Simulation summary

SbOCl (antimony chloride oxide) [P2$_{1}$/m, no. 11] | HSE06+D3 | theoretical band gap 3.10 eV
potassium sodium niobium oxide KNa$_{2}$Nb$_{2}$O$_{4}$ [R-3m, no. 166] | DFT (r2SCAN) | formation energy -2.07 eV/atom
Rh3Pb [Pm-3m] | DFT (r2SCAN) | magnetic moment 0.00 μB/atom
LiCaGa3 [R-3m] | DFT (r2SCAN) | resistivity at 300 K 59.1 μΩ cm
Rb2PdSe2 [Immm] | r2SCAN+rVV10 | magnetic moment 0.00 μB/atom
magnesium zirconium nitride MgZrN$_{2}$ [I4$_{1}$/amd, no. 141] | an optimally tuned hybrid with spin-orbit coupling | theoretical band gap 1.50 eV
strontium cadmium germanide Sr$_{4}$CdGe$_{3}$ [Pmm2, no. 25] | DFT (r2SCAN) | formation energy -0.61 eV/atom
TlSn2Se2Cl [Pmn21] | DFT (r2SCAN) | electron effective mass 0.22 m_e